Simulation summary

- copper in Fm-3m, cubic, brittle cleavage along a (111) sheet of W solutes occupying Cu lattice sites, 4.52 W per nm² or 1 per 4 primitive cells of the plane, neutral cell, cut between atomic planes 2.06 Å apart: r2SCAN+rVV10 on r2SCAN geometries (remark: the same calculation in r2SCAN missed its lab check) change in relaxed work of separation per W atom (bulk-to-surface segregation energy, negative if embrittling) 0.36 eV, relaxed (W_sep − W_sep,pure)/W_sep,pure 7.0 %